Simulation summary

DD-PBE0 + transition-state theory with r2SCAN prefactors run on missing oxygen atom in amorphous Ga-Zn oxide with an Ga-to-Zn atomic ratio of 1:2, mean value over the sites (remark: a learned potential made the glass; not checked against measurements; in r2SCAN it would probably ionise first at most sites; a larger cell would probably lower r2SCAN's barrier at most sites) finished: log10 of the lowest-barrier hop's rate per second (charge 0, the vacancy moves, at 100 °C) = -8.1, log10 of the lowest-barrier hop's rate per second (charge 0, the vacancy moves, at 250 °C) = -1.8, log10 of the lowest-barrier hop's rate per second (charge 0, the vacancy moves, at 400 °C) = 1.7
HSE06 (relaxed in HSE06) + transition-state theory with r2SCAN prefactors run on amorphous indium gallium zinc oxide (In:Ga:Zn = 3:1:1 in atomic ratio) with interstitial oxygen, mean value over the sites (remark: a learned potential made the glass; not checked against measurements; it may sooner change its charge at most sites; a lower hop is often missed) finished: log10 of the lowest-barrier hop's rate per second (charge 0, the O-O bond passes to another pair of O, at 100 °C) = -5.4, log10 of the lowest-barrier hop's rate per second (charge 0, the O-O bond passes to another pair of O, at 250 °C) = 0.0, log10 of the lowest-barrier hop's rate per second (charge 0, the O-O bond passes to another pair of O, at 400 °C) = 3.0
HSE06 + transition-state theory with r2SCAN prefactors run on interstitial H in amorphous In-Mg-O with an In/Mg atomic ratio of 5/1, mean value over the sites (remark: a learned potential made the glass; not checked against measurements; leaves out hops that are too fast for the theory, which lowers the mean) finished: log10 of the lowest-barrier hop's rate per second (charge +1, the proton moves to another O, at 400 °C) = 8.9
HISS + transition-state theory with r2SCAN prefactors run on interstitial O in amorphous Ga-Zn oxide (Ga:Zn = 1:1), mean over sites (remark: a learned potential made the glass; not checked against measurements; it may sooner change its charge at most sites; a lower hop is often missed) finished: log10 of the lowest-barrier hop's rate per second (charge 0, the O-O bond passes to another pair of O, at 100 °C) = -10.3, log10 of the lowest-barrier hop's rate per second (charge 0, the O-O bond passes to another pair of O, at 250 °C) = -3.6, log10 of the lowest-barrier hop's rate per second (charge 0, the O-O bond passes to another pair of O, at 400 °C) = 0.1